Simulation summary

1. Pd3Zn (I4/mmm): DFT-LDA D(E) averaged from about 0.2 eV below to about 0.2 eV above EF 0.850 states/eV per atom, average Fermi velocity 2.839 10⁵ m/s
2. ZrGa2-type TiAl2, +2.25% [100]/[001] shear strain: DFT-LDA D(E) averaged from about 0.2 eV below to about 0.2 eV above EF 0.435 states/eV per atom, E_strain 2.525 meV per atom, stress in shear 2.390 GPa
3. hcp Fe (P63/mmc): DFT-LDA D(E) averaged from about 0.2 eV below to about 0.2 eV above EF 1.131 states/eV per atom, average Fermi velocity 3.958 10⁵ m/s
4. LaAu5Zn (I-4m2): mBEEF D(E) averaged from about 0.2 eV below to about 0.2 eV above EF 0.394 states/eV per atom
5. MgScCu2 (Fm-3m), +1% biaxial strain in the (111) plane: DFT (r2SCAN) D(E) averaged from about 0.2 eV below to about 0.2 eV above EF 0.629 states/eV per atom, average Fermi velocity 5.355 10⁵ m/s, E_strain 1.853 meV per atom, average in-plane normal stress (+ tensile, − compressive) 1.779 GPa
6. CsF2 (I4/mmm), +3.6% [110]/[001] shear strain: hybrid DFT (HSE06) D(E) averaged from about 0.2 eV below to about 0.2 eV above EF 0.401 states/eV per atom, average Fermi velocity 5.765 10⁵ m/s, E_strain 0.714 meV per atom, stress in shear 0.291 GPa
7. Cu3PtGa4 (P4/mmm): r2SCAN+SOC (remark: doubtful) D(E) averaged from about 0.2 eV below to about 0.2 eV above EF 0.312 states/eV per atom
8. Zr2AlN3 (Immm): PBEsol+SOC D(E) averaged from about 0.2 eV below to about 0.2 eV above EF 0.253 states/eV per atom